| Crystal | Case | Theory | Remark | H–C separation at the saddle point for the bond that forms [Å] | Hf–O separation at the saddle point for the bond that forms [Å] | d_TS(O–H) of the bond cleaved in the reaction [Å] | d_TS(Hf–C) of the bond cleaved in the reaction [Å] | TS imaginary frequency (lower bound) [cm⁻¹] | Zero-point energy correction to the transition-state energy relative to the separated reactants [eV] |
|---|---|---|---|---|---|---|---|---|---|
| amorphous Al2O3 surface with an OH density of 7.2 nm⁻² | reaction O-H* + Hf(MeCp)2Me(OMe) → O-Hf(MeCp)2(OMe)* + CH4 (Hf(MeCp)2Me(OMe) = methoxo(methyl)bis(methylcyclopentadienyl)hafnium), 2.22 nm² supercell | r2SCAN+rVV10 | one patch of a glass that a learned potential made; the slab has a lower form | 1.44 | 2.06 | 1.16 | 2.57 | 1132 | 0.02 |